Simulation summary

the gas-phase oxidative addition Rh(CH2CHCH2)(CO) + CH3CH2I → Rh(CH2CHCH2)(C2H5)I(CO); transition-state theory with Eckart tunneling on PBE0-D3(BJ)//ωB97X-D3(BJ) (remark: the same calculation in ωB97M-V missed its lab check on rates; overstated, as the saddle lies below the reactants; may be far slower at low pressure; backside and radical paths weren't searched); log₁₀ of the second-order rate constant (cm³ molecule⁻¹ s⁻¹) in the infinite-pressure limit at 100 °C -10.7; log₁₀ of the second-order rate constant (cm³ molecule⁻¹ s⁻¹) in the infinite-pressure limit at 200 °C -11.7; log₁₀ of the second-order rate constant (cm³ molecule⁻¹ s⁻¹) in the infinite-pressure limit at 300 °C -12.4; log₁₀ of the second-order rate constant (cm³ molecule⁻¹ s⁻¹) in the infinite-pressure limit at 400 °C -12.8
gas-phase protolysis ScCp3 + HI → ScCp2I + CpH; transition-state theory with Eckart tunneling on PW6B95-D3(BJ)//ωB97X-D3(BJ) (remark: the same calculation in ωB97M-V missed its lab check on rates); log₁₀ of the second-order rate constant (cm³ molecule⁻¹ s⁻¹) in the infinite-pressure limit at 100 °C -14.6; log₁₀ of the second-order rate constant (cm³ molecule⁻¹ s⁻¹) in the infinite-pressure limit at 200 °C -14.4; log₁₀ of the second-order rate constant (cm³ molecule⁻¹ s⁻¹) in the infinite-pressure limit at 300 °C -14.1; log₁₀ of the second-order rate constant (cm³ molecule⁻¹ s⁻¹) in the infinite-pressure limit at 400 °C -14.0
gas-phase reaction Hf(CH3O)3Cp + cyclo[OSiH2OSiH2OSiH2] → Hf(OSiH2OSiH2OSiH2(cyclo[CHCHCHCHCH]))(CH3O)3, second reactant: a molecular model of a siloxane ring of three Si; surface modeled: silica; transition-state theory with Eckart tunneling on PW6B95-D3(BJ)//ωB97X-D3(BJ) (remark: not checked against measurements); log₁₀ of the second-order rate constant (cm³ molecule⁻¹ s⁻¹) in the infinite-pressure limit at 100 °C -34.0; log₁₀ of the second-order rate constant (cm³ molecule⁻¹ s⁻¹) in the infinite-pressure limit at 200 °C -30.2; log₁₀ of the second-order rate constant (cm³ molecule⁻¹ s⁻¹) in the infinite-pressure limit at 300 °C -27.7; log₁₀ of the second-order rate constant (cm³ molecule⁻¹ s⁻¹) in the infinite-pressure limit at 400 °C -25.9
Ga(CH$_{3}$)$_{3}$ + Si$_{2}$H$_{6}$ → Ga(SiH$_{3}$)(CH$_{3}$)$_{2}$ + SiH$_{3}$CH$_{3}$ (silylation, gas phase); transition-state theory with Eckart tunneling on PW6B95-D3(BJ)//ωB97X-D3(BJ) (remark: not checked against measurements); log₁₀ of the second-order rate constant (cm³ molecule⁻¹ s⁻¹) in the infinite-pressure limit at 100 °C -33.4; log₁₀ of the second-order rate constant (cm³ molecule⁻¹ s⁻¹) in the infinite-pressure limit at 200 °C -29.4; log₁₀ of the second-order rate constant (cm³ molecule⁻¹ s⁻¹) in the infinite-pressure limit at 300 °C -26.8; log₁₀ of the second-order rate constant (cm³ molecule⁻¹ s⁻¹) in the infinite-pressure limit at 400 °C -24.9
metathesis reaction TaCl$_{5}$ + SiH$_{2}$Cl$_{2}$ → TaHCl$_{4}$ + SiHCl$_{3}$ in the gas phase; transition-state theory with Eckart tunneling on PBE0-D3(BJ)//ωB97X-D3(BJ) (remark: not checked against measurements); log₁₀ of the second-order rate constant (cm³ molecule⁻¹ s⁻¹) in the infinite-pressure limit at 100 °C -23.6; log₁₀ of the second-order rate constant (cm³ molecule⁻¹ s⁻¹) in the infinite-pressure limit at 200 °C -21.8; log₁₀ of the second-order rate constant (cm³ molecule⁻¹ s⁻¹) in the infinite-pressure limit at 300 °C -20.6; log₁₀ of the second-order rate constant (cm³ molecule⁻¹ s⁻¹) in the infinite-pressure limit at 400 °C -19.7
the gas-phase oxidative addition RuH2(PF3)3 + H2 → RuH4(PF3)3; transition-state theory with Eckart tunneling on PBE0-D3(BJ)//ωB97X-D3(BJ) (remark: the same calculation in ωB97M-V missed its lab check on rates; in ωB97M-V at 300 °C it's limited by collisions, so only an upper bound; overstated, as the saddle lies below the reactants; may be far slower at low pressure); log₁₀ of the second-order rate constant (cm³ molecule⁻¹ s⁻¹) in the infinite-pressure limit at 100 °C -8.8; log₁₀ of the second-order rate constant (cm³ molecule⁻¹ s⁻¹) in the infinite-pressure limit at 200 °C -8.8; log₁₀ of the second-order rate constant (cm³ molecule⁻¹ s⁻¹) in the infinite-pressure limit at 300 °C -8.7; log₁₀ of the second-order rate constant (cm³ molecule⁻¹ s⁻¹) in the infinite-pressure limit at 400 °C -8.7
gas-phase reaction HF + Si(OCH3)(OSiH3)3 → CH3OH + SiF(OSiH3)3, second reactant: a molecular model of a methoxy group; surface modeled: silica; transition-state theory with Eckart tunneling on PW6B95-D3(BJ)//ωB97X-D3(BJ) (remark: not checked against measurements); log₁₀ of the second-order rate constant (cm³ molecule⁻¹ s⁻¹) in the infinite-pressure limit at 100 °C -22.2; log₁₀ of the second-order rate constant (cm³ molecule⁻¹ s⁻¹) in the infinite-pressure limit at 200 °C -20.5; log₁₀ of the second-order rate constant (cm³ molecule⁻¹ s⁻¹) in the infinite-pressure limit at 300 °C -19.4; log₁₀ of the second-order rate constant (cm³ molecule⁻¹ s⁻¹) in the infinite-pressure limit at 400 °C -18.6
reaction of MoOF$_{4}$ with HI to form MoOF$_{3}$I and HF in the gas phase; transition-state theory with Eckart tunneling on r2SCAN-D4//ωB97X-D3(BJ) (remark: the same calculation in ωB97M-V missed its lab check on rates; part of the path wasn't followed, so the barrier may be higher); log₁₀ of the second-order rate constant (cm³ molecule⁻¹ s⁻¹) in the infinite-pressure limit at 100 °C -20.0; log₁₀ of the second-order rate constant (cm³ molecule⁻¹ s⁻¹) in the infinite-pressure limit at 200 °C -18.6; log₁₀ of the second-order rate constant (cm³ molecule⁻¹ s⁻¹) in the infinite-pressure limit at 300 °C -17.6; log₁₀ of the second-order rate constant (cm³ molecule⁻¹ s⁻¹) in the infinite-pressure limit at 400 °C -16.8
metathesis reaction MoO$_{2}$I$_{2}$ + Al(CH$_{3}$)$_{3}$ → MoO$_{2}$(CH$_{3}$)I + Al(CH$_{3}$)$_{2}$I in the gas phase; transition-state theory with Eckart tunneling on ωB97M-V//ωB97X-D3(BJ) (remark: not checked against measurements; overstated, as the saddle lies below the reactants); log₁₀ of the second-order rate constant (cm³ molecule⁻¹ s⁻¹) in the infinite-pressure limit at 100 °C -11.9; log₁₀ of the second-order rate constant (cm³ molecule⁻¹ s⁻¹) in the infinite-pressure limit at 200 °C -12.7; log₁₀ of the second-order rate constant (cm³ molecule⁻¹ s⁻¹) in the infinite-pressure limit at 300 °C -13.1; log₁₀ of the second-order rate constant (cm³ molecule⁻¹ s⁻¹) in the infinite-pressure limit at 400 °C -13.4
gas-phase protolysis Pt(acac)2 + N2H4 → Pt(NH2NH)(acac) + Hacac, Hacac: acetylacetone (enol), acac: acetylacetonate; transition-state theory with Eckart tunneling on r2SCAN-D4//ωB97X-D3(BJ) (remark: the same calculation in ωB97M-V missed its lab check on rates); log₁₀ of the second-order rate constant (cm³ molecule⁻¹ s⁻¹) in the infinite-pressure limit at 100 °C -23.6; log₁₀ of the second-order rate constant (cm³ molecule⁻¹ s⁻¹) in the infinite-pressure limit at 200 °C -21.6; log₁₀ of the second-order rate constant (cm³ molecule⁻¹ s⁻¹) in the infinite-pressure limit at 300 °C -20.2; log₁₀ of the second-order rate constant (cm³ molecule⁻¹ s⁻¹) in the infinite-pressure limit at 400 °C -19.2
reaction of AlF$_{3}$ with HCl to form AlClF$_{2}$ and HF in the gas phase; transition-state theory with Eckart tunneling on PW6B95-D3(BJ)//ωB97X-D3(BJ) (remark: the same calculation in ωB97M-V missed its lab check on rates; in ωB97M-V at 300 °C it's limited by the products' separation, so only an upper bound; overstated, as the saddle lies below the reactants); log₁₀ of the second-order rate constant (cm³ molecule⁻¹ s⁻¹) in the infinite-pressure limit at 100 °C -12.1; log₁₀ of the second-order rate constant (cm³ molecule⁻¹ s⁻¹) in the infinite-pressure limit at 200 °C -11.4; log₁₀ of the second-order rate constant (cm³ molecule⁻¹ s⁻¹) in the infinite-pressure limit at 300 °C -11.2; log₁₀ of the second-order rate constant (cm³ molecule⁻¹ s⁻¹) in the infinite-pressure limit at 400 °C -11.2
the gas-phase protolysis SiH4 + HCl → SiH3Cl + H2; transition-state theory with Eckart tunneling on r2SCAN-D4//ωB97X-D3(BJ) (remark: the same calculation in ωB97M-V missed its lab check on rates); log₁₀ of the second-order rate constant (cm³ molecule⁻¹ s⁻¹) in the infinite-pressure limit at 100 °C -31.0; log₁₀ of the second-order rate constant (cm³ molecule⁻¹ s⁻¹) in the infinite-pressure limit at 200 °C -26.9; log₁₀ of the second-order rate constant (cm³ molecule⁻¹ s⁻¹) in the infinite-pressure limit at 300 °C -24.2; log₁₀ of the second-order rate constant (cm³ molecule⁻¹ s⁻¹) in the infinite-pressure limit at 400 °C -22.3
gas-phase reaction Hf(N(CH3)2)3Cp + cyclo[NHSiH2NHSiH2] → Hf(cyclo[NSiH2NHSiH2])(N(CH3)2)3 + CpH, second reactant: a molecular model of a silazane ring of two Si; surface modeled: silicon nitride; transition-state theory with Eckart tunneling on ωB97M-V//ωB97X-D3(BJ) (remark: not checked against measurements; a structure keeps a stray imaginary mode); log₁₀ of the second-order rate constant (cm³ molecule⁻¹ s⁻¹) in the infinite-pressure limit at 100 °C -30.2; log₁₀ of the second-order rate constant (cm³ molecule⁻¹ s⁻¹) in the infinite-pressure limit at 200 °C -27.3; log₁₀ of the second-order rate constant (cm³ molecule⁻¹ s⁻¹) in the infinite-pressure limit at 300 °C -25.3; log₁₀ of the second-order rate constant (cm³ molecule⁻¹ s⁻¹) in the infinite-pressure limit at 400 °C -23.9
gas-phase protolysis Rh(Me-amd)(CO)2 + HCl → RhCl(CO)2 + HMe-amd, HMe-amd: N,N'-dimethylacetamidine, Me-amd: N,N'-dimethylacetamidinate; transition-state theory with Eckart tunneling on PW6B95-D3(BJ)//ωB97X-D3(BJ) (remark: the same calculation in ωB97M-V missed its lab check on rates; overstated, as the saddle lies below the reactants; the pair may be trapped as a complex); log₁₀ of the second-order rate constant (cm³ molecule⁻¹ s⁻¹) in the infinite-pressure limit at 100 °C -13.0; log₁₀ of the second-order rate constant (cm³ molecule⁻¹ s⁻¹) in the infinite-pressure limit at 200 °C -12.6; log₁₀ of the second-order rate constant (cm³ molecule⁻¹ s⁻¹) in the infinite-pressure limit at 300 °C -12.9; log₁₀ of the second-order rate constant (cm³ molecule⁻¹ s⁻¹) in the infinite-pressure limit at 400 °C -13.0
gas-phase reaction Ru(C2H5)Cp(CO)2 + cyclo[CH2SiH2CH2SiH2] → Ru(CH2SiH2CH2SiH2CH2CH3)Cp(CO)2, second reactant: a molecular model of a carbosilane ring of two Si; surface modeled: a low-k organosilicate; transition-state theory with Eckart tunneling on PW6B95-D3(BJ)//ωB97X-D3(BJ) (remark: not checked against measurements; part of the path wasn't followed, so the barrier may be higher); log₁₀ of the second-order rate constant (cm³ molecule⁻¹ s⁻¹) in the infinite-pressure limit at 100 °C -46.3; log₁₀ of the second-order rate constant (cm³ molecule⁻¹ s⁻¹) in the infinite-pressure limit at 200 °C -39.8; log₁₀ of the second-order rate constant (cm³ molecule⁻¹ s⁻¹) in the infinite-pressure limit at 300 °C -35.6; log₁₀ of the second-order rate constant (cm³ molecule⁻¹ s⁻¹) in the infinite-pressure limit at 400 °C -32.6
H + Ti(CH$_{3}$)Cl$_{3}$ → HCl + Ti(CH$_{3}$)Cl$_{2}$ (abstraction, gas phase); transition-state theory with Eckart tunneling on PW6B95-D3(BJ)//ωB97X-D3(BJ) (remark: not checked against measurements; a far lower saddle may exist); log₁₀ of the second-order rate constant (cm³ molecule⁻¹ s⁻¹) in the infinite-pressure limit at 100 °C -10.9; log₁₀ of the second-order rate constant (cm³ molecule⁻¹ s⁻¹) in the infinite-pressure limit at 200 °C -10.7; log₁₀ of the second-order rate constant (cm³ molecule⁻¹ s⁻¹) in the infinite-pressure limit at 300 °C -10.6; log₁₀ of the second-order rate constant (cm³ molecule⁻¹ s⁻¹) in the infinite-pressure limit at 400 °C -10.5
the gas-phase silylation In(CH3)3 + SiH4 → In(SiH3)(CH3)2 + CH4; transition-state theory with Eckart tunneling on ωB97M-V//ωB97X-D3(BJ) (remark: not checked against measurements); log₁₀ of the second-order rate constant (cm³ molecule⁻¹ s⁻¹) in the infinite-pressure limit at 100 °C -34.4; log₁₀ of the second-order rate constant (cm³ molecule⁻¹ s⁻¹) in the infinite-pressure limit at 200 °C -30.0; log₁₀ of the second-order rate constant (cm³ molecule⁻¹ s⁻¹) in the infinite-pressure limit at 300 °C -27.1; log₁₀ of the second-order rate constant (cm³ molecule⁻¹ s⁻¹) in the infinite-pressure limit at 400 °C -24.9
vapor-phase conversion of RhCl(CO)$_{2}$ into Rh(SiH$_{2}$Cl)Cl$_{2}$(CO)$_{2}$ via SiH$_{2}$Cl$_{2}$ oxidative addition; transition-state theory with Eckart tunneling on r2SCAN-D4//ωB97X-D3(BJ) (remark: the same calculation in ωB97M-V missed its lab check on rates; overstated, as the saddle lies below the reactants; may be far slower at low pressure); log₁₀ of the second-order rate constant (cm³ molecule⁻¹ s⁻¹) in the infinite-pressure limit at 100 °C -11.4; log₁₀ of the second-order rate constant (cm³ molecule⁻¹ s⁻¹) in the infinite-pressure limit at 200 °C -12.3; log₁₀ of the second-order rate constant (cm³ molecule⁻¹ s⁻¹) in the infinite-pressure limit at 300 °C -12.8; log₁₀ of the second-order rate constant (cm³ molecule⁻¹ s⁻¹) in the infinite-pressure limit at 400 °C -13.2
reaction of SiH(CH$_{3}$)$_{3}$ with CH$_{3}$OH to form Si(CH$_{3}$)$_{3}$(OCH$_{3}$) and H$_{2}$ in the gas phase; transition-state theory with Eckart tunneling on PBE0-D3(BJ)//ωB97X-D3(BJ) (remark: the same calculation in ωB97M-V missed its lab check on rates); log₁₀ of the second-order rate constant (cm³ molecule⁻¹ s⁻¹) in the infinite-pressure limit at 100 °C -33.0; log₁₀ of the second-order rate constant (cm³ molecule⁻¹ s⁻¹) in the infinite-pressure limit at 200 °C -29.1; log₁₀ of the second-order rate constant (cm³ molecule⁻¹ s⁻¹) in the infinite-pressure limit at 300 °C -26.4; log₁₀ of the second-order rate constant (cm³ molecule⁻¹ s⁻¹) in the infinite-pressure limit at 400 °C -24.5
gas-phase oxidative addition of Si2H6 to RhCl(PF3)2 to form Rh(SiH3)2Cl(PF3)2; transition-state theory with Eckart tunneling on ωB97M-V//ωB97X-D3(BJ) (remark: this method missed its lab check on rates; in ωB97M-V at 300 °C it's limited by collisions, so only an upper bound; overstated, as the saddle lies below the reactants; may be far slower at low pressure); log₁₀ of the second-order rate constant (cm³ molecule⁻¹ s⁻¹) in the infinite-pressure limit at 100 °C -9.5; log₁₀ of the second-order rate constant (cm³ molecule⁻¹ s⁻¹) in the infinite-pressure limit at 200 °C -9.5; log₁₀ of the second-order rate constant (cm³ molecule⁻¹ s⁻¹) in the infinite-pressure limit at 300 °C -9.4; log₁₀ of the second-order rate constant (cm³ molecule⁻¹ s⁻¹) in the infinite-pressure limit at 400 °C -9.5
gas-phase abstraction Ru(C6H6)(chd) + CH3 → Ru(cyclo[CH2CHCHCHCHCH])(C6H6) + CH4, chd: 1,3-cyclohexadiene; transition-state theory with Eckart tunneling on r2SCAN-D4//ωB97X-D3(BJ) (remark: not checked against measurements); log₁₀ of the second-order rate constant (cm³ molecule⁻¹ s⁻¹) in the infinite-pressure limit at 100 °C -16.1; log₁₀ of the second-order rate constant (cm³ molecule⁻¹ s⁻¹) in the infinite-pressure limit at 200 °C -15.6; log₁₀ of the second-order rate constant (cm³ molecule⁻¹ s⁻¹) in the infinite-pressure limit at 300 °C -15.3; log₁₀ of the second-order rate constant (cm³ molecule⁻¹ s⁻¹) in the infinite-pressure limit at 400 °C -15.0
reaction of MoCl$_{4}$ with HCOOH to form Mo(HCOO)Cl$_{3}$ and HCl in the gas phase; transition-state theory with Eckart tunneling on ωB97M-V//ωB97X-D3(BJ) (remark: this method missed its lab check on rates); log₁₀ of the second-order rate constant (cm³ molecule⁻¹ s⁻¹) in the infinite-pressure limit at 100 °C -16.5; log₁₀ of the second-order rate constant (cm³ molecule⁻¹ s⁻¹) in the infinite-pressure limit at 200 °C -15.8; log₁₀ of the second-order rate constant (cm³ molecule⁻¹ s⁻¹) in the infinite-pressure limit at 300 °C -15.4; log₁₀ of the second-order rate constant (cm³ molecule⁻¹ s⁻¹) in the infinite-pressure limit at 400 °C -15.0
the gas-phase oxidative addition Ni(CO)3 + CH3CH2I → Ni(C2H5)I(CO)3; transition-state theory with Eckart tunneling on PBE0-D3(BJ)//ωB97X-D3(BJ) (remark: the same calculation in ωB97M-V missed its lab check on rates; may be far slower at low pressure; backside and radical paths weren't searched); log₁₀ of the second-order rate constant (cm³ molecule⁻¹ s⁻¹) in the infinite-pressure limit at 100 °C -27.7; log₁₀ of the second-order rate constant (cm³ molecule⁻¹ s⁻¹) in the infinite-pressure limit at 200 °C -24.9; log₁₀ of the second-order rate constant (cm³ molecule⁻¹ s⁻¹) in the infinite-pressure limit at 300 °C -23.1; log₁₀ of the second-order rate constant (cm³ molecule⁻¹ s⁻¹) in the infinite-pressure limit at 400 °C -21.8
metathesis reaction MoO$_{2}$F$_{2}$ + SiH$_{2}$Cl$_{2}$ → MoH(O)$_{2}$F + SiHCl$_{2}$F in the gas phase; transition-state theory with Eckart tunneling on CCSD(T)//ωB97X-D3(BJ) (remark: not checked against measurements; its basis overbinds saddles with such heavy atoms, so the barrier is probably too low); log₁₀ of the second-order rate constant (cm³ molecule⁻¹ s⁻¹) in the infinite-pressure limit at 100 °C -23.7; log₁₀ of the second-order rate constant (cm³ molecule⁻¹ s⁻¹) in the infinite-pressure limit at 200 °C -21.9; log₁₀ of the second-order rate constant (cm³ molecule⁻¹ s⁻¹) in the infinite-pressure limit at 300 °C -20.7; log₁₀ of the second-order rate constant (cm³ molecule⁻¹ s⁻¹) in the infinite-pressure limit at 400 °C -19.8